β-tin (+2.4% biaxial strain in the (100) plane) was studied in hybrid DFT (HSE06), where its DOS within ~0.2 eV of EF equals 0.419 states/eV per atom and its Fermi-surface average of vF equals 14.06 10⁵ m/s.